{"compound": "rocksalt TaC", "method": "r²SCAN, intrinsic part, bands filled at 300 K", "r²SCAN intrinsic SHC for a spin current polarized along its flow direction [ħ/e S/cm]": 0, "r2SCAN SHC [ħ/e S/cm]": -251}
{"compound": "C1 Pt1 Ti3", "space_group": "R-3c, No. 167", "method": "r²SCAN, intrinsic part, bands filled at 300 K", "r²SCAN intrinsic SHC for a spin current polarized along its flow direction [ħ/e S/cm]": 202, "r2SCAN SHC [ħ/e S/cm]": 102}
{"compound": "Hf2 N3 Ti2", "space_group": "C2/m, No. 12", "method": "r²SCAN, intrinsic part, bands filled at 300 K", "r²SCAN intrinsic SHC for a spin current polarized along its flow direction [ħ/e S/cm]": 137, "r2SCAN SHC [ħ/e S/cm]": -197}
{"compound": "ordered Hf0.2Zr0.8N", "space_group": "I4/m, No. 87", "method": "r²SCAN, intrinsic part, bands filled at 300 K", "r²SCAN intrinsic SHC for a spin current polarized along its flow direction [ħ/e S/cm]": 38, "r2SCAN SHC [ħ/e S/cm]": -104}
{"compound": "Ca3GeN", "space_group": "Pm-3m", "method": "r²SCAN, intrinsic part, bands filled at 300 K", "remark": "without its moments", "r²SCAN intrinsic SHC for a spin current polarized along its flow direction [ħ/e S/cm]": 0, "r2SCAN SHC [ħ/e S/cm]": 100}
{"compound": "Al2 Hf5 N3", "space_group": "R-3m, No. 166", "method": "r²SCAN, intrinsic part, bands filled at 300 K", "r²SCAN intrinsic SHC for a spin current polarized along its flow direction [ħ/e S/cm]": 88, "r2SCAN SHC [ħ/e S/cm]": -403}
{"compound": "C2 Ta3", "space_group": "P-3m1, No. 164", "method": "r²SCAN, intrinsic part, bands filled at 300 K", "r²SCAN intrinsic SHC for a spin current polarized along its flow direction [ħ/e S/cm]": 37, "r2SCAN SHC [ħ/e S/cm]": -649}
{"compound": "Ba1 Bi2", "space_group": "P21/m, No. 11", "method": "r²SCAN, intrinsic part, bands filled at 300 K", "r²SCAN intrinsic SHC for a spin current polarized along its flow direction [ħ/e S/cm]": 154, "r2SCAN SHC [ħ/e S/cm]": 178}
{"compound": "Ba1 Nb7 O9", "space_group": "P4/mmm, No. 123", "method": "r²SCAN, intrinsic part, bands filled at 300 K", "r²SCAN intrinsic SHC for a spin current polarized along its flow direction [ħ/e S/cm]": 17, "r2SCAN SHC [ħ/e S/cm]": -44}
{"compound": "Ca1 O4 Pd3", "space_group": "Pm-3n, No. 223", "method": "r²SCAN, intrinsic part, bands filled at 300 K", "r²SCAN intrinsic SHC for a spin current polarized along its flow direction [ħ/e S/cm]": 0, "r2SCAN SHC [ħ/e S/cm]": 217}
{"compound": "NiAs-type IrSb", "method": "r²SCAN, intrinsic part, bands filled at 300 K", "r²SCAN intrinsic SHC for a spin current polarized along its flow direction [ħ/e S/cm]": 551, "r2SCAN SHC [ħ/e S/cm]": 413}
{"compound": "ω-WB2", "method": "r²SCAN, intrinsic part, bands filled at 300 K", "r²SCAN intrinsic SHC for a spin current polarized along its flow direction [ħ/e S/cm]": 45, "r2SCAN SHC [ħ/e S/cm]": -149}